Simulation summary

| Crystal | Space group | Functional | Remark | E_form [eV atom⁻¹] |
|---|---|---|---|---|
| LaYB6C6 | R3m | GGA-PBEsol | - | -0.1 |
| Sn4SSe3 | Pm | rev-vdW-DF2 | - | -0.5 |
| Al5GaN6 | Pm | r²SCAN | doubtful: it includes the strain energy of another functional's geometry | -1.4 |
| GeSiC2 | I-42d | PET-MAD-S 1.6 (machine-learned potential) | - | 0.0 |